Calculated properties

Calculations on InN (F-43m) (+1.2% uniaxial strain along [111]) with GFN1-xTB (tight binding) yield an E_strain of 0.583 meV/atom and a uniaxial tensile stress (negative in compression) of 1.120 GPa. Calculations on SnSi6C (P-42m, No. 111) (+1.2% biaxial strain in the (001) plane) with BLYP yield an E_strain of 2.517 meV/atom and a half-trace of the in-plane stress tensor (compression negative) of 1.740 GPa. With WC, we obtain for CsPb2F5 (I4/mmm) (-0.8% uniaxial strain along [100]) an E_strain of 0.247 meV/atom and a uniaxial tensile stress (negative in compression) of -0.586 GPa. With GGA-PBEsol, we obtain for ordered MgS0.25Se0.75 (Pm-3m, No. 221) (-0.8% uniaxial strain along [110]) an E_strain of 0.469 meV/atom and a uniaxial tensile stress (negative in compression) of -0.925 GPa. With vdW-DF-cx, we obtain for rock-salt CaTe (+4.5% biaxial strain in the (110) plane) an E_strain of 29.19 meV/atom and a half-trace of the in-plane stress tensor (compression negative) of 3.117 GPa. With vdW-DF-cx, we obtain for K2Na2OSe (P4mm) (-0.8% biaxial strain in the (100) plane) an E_strain of 0.629 meV/atom and a half-trace of the in-plane stress tensor (compression negative) of -0.505 GPa. With MS-B86bl, we obtain for SnSi7 (P3m1) (+1.2% biaxial strain in the (0001) plane) an E_strain of 3.478 meV/atom and a half-trace of the in-plane stress tensor (compression negative) of 2.325 GPa. With r²SCAN, we obtain for Y2ScInN4 (Pmm2, No. 25) (-1.2% uniaxial strain along [001]) an E_strain of 1.984 meV/atom and a uniaxial tensile stress (negative in compression) of -3.840 GPa. With DFT-LDA, we obtain for rhombohedral Sb2Te3 (+2.4% shear strain between [11-20] and [0001]) an E_strain of 2.361 meV/atom and a shear component of the stress tensor of 0.985 GPa. Calculations on perovskite LaScO3 (-0.8% biaxial strain in the (001) plane) with r²SCAN yield an E_strain of 1.473 meV/atom and a half-trace of the in-plane stress tensor (compression negative) of -2.238 GPa. With MACE-MPA-0 (machine-learned potential), we obtain for La2PdZnAs2O2 (P-4m2) (+1.6% biaxial strain in the (110) plane) an E_strain of 3.880 meV/atom and a half-trace of the in-plane stress tensor (compression negative) of 2.062 GPa. Calculations on CsRb2KS2 (P-4m2, No. 115) (+3.6% uniaxial strain along [100], other dimensions held) with rev-vdW-DF2 yield an E_strain of 3.652 meV/atom and a uniaxial tensile stress (negative in compression) of 0.868 GPa. Calculations on NaGaO2 (I-42d, No. 122) (-3% biaxial strain in the (100) plane) with DFT-LDA yield an E_strain of 10.53 meV/atom and a half-trace of the in-plane stress tensor (compression negative) of -4.483 GPa. Calculations on tetragonal scheelite BiVO4 (I4_1/a, No. 88) (-1.5% biaxial strain in the (110) plane) with r²SCAN yield an E_strain of 3.937 meV/atom and a half-trace of the in-plane stress tensor (compression negative) of -3.339 GPa. With r²SCAN+SOC, we obtain for RbKSb2S4 (C2, No. 5) (+1.6% biaxial strain in the (001) plane, other dimensions held) an E_strain of 1.684 meV/atom and a half-trace of the in-plane stress tensor (compression negative) of 0.510 GPa. Calculations on InBN2 (P-4m2, No. 115) (-0.75% biaxial strain in the (110) plane) with r²SCAN yield an E_strain of 1.458 meV/atom and a half-trace of the in-plane stress tensor (compression negative) of -2.867 GPa. With PET-OMat-S (machine-learned potential), we obtain for rock-salt AlN (-1.2% biaxial strain in the (001) plane) an E_strain of 3.179 meV/atom and a half-trace of the in-plane stress tensor (compression negative) of -5.277 GPa. With GGA-PBEsol, we obtain for NbPtAl2 (P4/mmm, No. 123) (+1.5% uniaxial strain along [001]) (remark: doubtful) an E_strain of 0.333 meV/atom. With r²SCAN, we obtain for YScInN3 (P3m1, No. 156) (-2.25% biaxial strain in the (10-10) plane, other dimensions held) an E_strain of 20.25 meV/atom and a half-trace of the in-plane stress tensor (compression negative) of -11.38 GPa. With PET-OMAD-S (machine-learned potential), we obtain for AgMg2GaO4 (I-42m, No. 121) (+1.12% shear strain between [001] and [100]) an E_strain of 0.224 meV/atom and a shear component of the stress tensor of 0.514 GPa. Calculations on SrPtCuZn (R3m, No. 160) (+2.4% uniaxial strain along [1-100], other dimensions held) with PET-OMat-S (machine-learned potential) yield an E_strain of 4.513 meV/atom and a uniaxial tensile stress (negative in compression) of 2.685 GPa. With r²SCAN+D3(BJ), we obtain for alpha-HgS (+1.6% biaxial strain in the (11-20) plane) an E_strain of 1.859 meV/atom and a half-trace of the in-plane stress tensor (compression negative) of 0.754 GPa. Calculations on In2S3 (R-3c, No. 167) (-0.5% biaxial strain in the (10-10) plane) with r²SCAN+D4 yield an E_strain of 0.461 meV/atom and a half-trace of the in-plane stress tensor (compression negative) of -0.602 GPa. Calculations on Ge3N4 (P31c) (+2.4% uniaxial strain along [11-20], other dimensions held) with r²SCAN+D3(BJ) yield an E_strain of 7.042 meV/atom and a uniaxial tensile stress (negative in compression) of 7.562 GPa.